P on C's site with added H near the interface of SiO2 on 4H-SiC(11-20), 2.1 Å into the 4H-SiC from interface 1
functional: HISS
remark: one site in one model; a metastable level in HSE06; the same calculation in HSE06 missed its lab check
thermodynamic charge-state transition energy (-1/-2) measured from the valence band top of 4H-SiC: 3.31 eV